DFT results

Nb2WMo4 in Fmm2, No. 42, (100) surface plane, 6.3-Å-thick slab by GGA-PBEsol => density of states within about 0.2 eV of the Fermi level 1.175 states/eV per atom
Zr5S2 in C2/c, No. 15, (001) surface plane, 12.7-Å-thick slab by GGA-PBEsol => density of states within about 0.2 eV of the Fermi level 0.853 states/eV per atom
InAu5Sb2 in P21/m, No. 11, (100) surface plane, 9.7-Å-thick slab by HSE12s => density of states within about 0.2 eV of the Fermi level 0.342 states/eV per atom
Cd6SSe5 in Cmmm, (100) surface, 8.4 Å film by MS0 => density of states within about 0.2 eV of the Fermi level 0.148 states/eV per atom
Pd5Te in C2/m, (110) surface, 9.2 Å film by r2SCAN+rVV10 => density of states within about 0.2 eV of the Fermi level 0.635 states/eV per atom
Mg4Ag3Sn in R-3m, No. 166, (11-20) surface plane, 7.1-Å-thick slab by r²SCAN => density of states within about 0.2 eV of the Fermi level 0.276 states/eV per atom
Zr4NiZn3 in P4/mmm, (110) surface, 9.2 Å film by r²SCAN => density of states within about 0.2 eV of the Fermi level 1.004 states/eV per atom
Cs2TcBr6 in Fm-3m, No. 225, (110) surface plane, 14.8-Å-thick slab by r2SCAN+SOC => density of states within about 0.2 eV of the Fermi level 1.369 states/eV per atom
Ni2GaSi in P4/mmm by r²SCAN => density of states within about 0.2 eV of the Fermi level 0.236 states/eV per atom, mean Fermi velocity 8.094 10⁵ m/s
Sr3Zn2Sn4, (110) film, about 9 Å thick (on the ordered crystal's own axes) by r²SCAN => density of states within about 0.2 eV of the Fermi level 0.471 states/eV per atom
Ta3Mo, (001)-cut slab, thickness ≈ 11 Å, indexed as {332} in the underlying cubic cell, Hf substituted for the outermost Ta by HISS => density of states within about 0.2 eV of the Fermi level 0.615 states/eV per atom
PdNiSb in F-43m, No. 216, (110) surface plane, 6.2-Å-thick slab by LDA => density of states within about 0.2 eV of the Fermi level 0.853 states/eV per atom
gamma-LiFeO2, (001) surface plane, 8.1-Å-thick slab by r²SCAN => density of states within about 0.2 eV of the Fermi level 0.187 states/eV per atom, spin polarisation near the Fermi level -66.29 %, largest spin moment on one atom 4.127 μB
LaScGa2 in Fm-3m by MVS => density of states within about 0.2 eV of the Fermi level 0.390 states/eV per atom, mean Fermi velocity 5.666 10⁵ m/s
NiSi in Pmmn, No. 59, (100) surface plane, 8.8-Å-thick slab by r2SCAN+rVV10 => density of states within about 0.2 eV of the Fermi level 0.375 states/eV per atom
BaLa3, (11-20)-cut slab, approximately 11 Å thick, with Ca on the outermost Ba sites by HSE12s => density of states within about 0.2 eV of the Fermi level 1.356 states/eV per atom
MoPt2Ge3 in Pmc21, No. 26, (110) surface plane, 10.1-Å-thick slab by SOGGA => density of states within about 0.2 eV of the Fermi level 0.440 states/eV per atom
MgRh2Zn2 in P4/mbm, No. 127, (100) surface plane, 10.3-Å-thick slab by r²SCAN => density of states within about 0.2 eV of the Fermi level 0.410 states/eV per atom
La2NiAgZn in P21/m, No. 11 by HISS+SOC => density of states within about 0.2 eV of the Fermi level 0.639 states/eV per atom
Sr3IrN3 in P63/m, No. 176, (0001) surface plane, 5.2-Å-thick slab by r2SCAN+D3(BJ) => density of states within about 0.2 eV of the Fermi level 1.069 states/eV per atom
Y3Cu2Zn4, (001) film, about 8 Å thick (on the ordered crystal's own axes), with Lu for the outermost Y by LDA => density of states within about 0.2 eV of the Fermi level 0.899 states/eV per atom
Sn2Te3 in R-3m, No. 166, 2D slab, thickness of 2 layers by r2SCAN+rVV10 (remark: doubtful) => density of states within about 0.2 eV of the Fermi level 0.486 states/eV per atom
YAuCuIn in F-43m, No. 216 by HSE06 => density of states within about 0.2 eV of the Fermi level 0.288 states/eV per atom, mean Fermi velocity 8.314 10⁵ m/s
NbTe3 in Cmcm, No. 63, 2D slab, thickness of 2 layers by rev-vdW-DF2 => density of states within about 0.2 eV of the Fermi level 0.454 states/eV per atom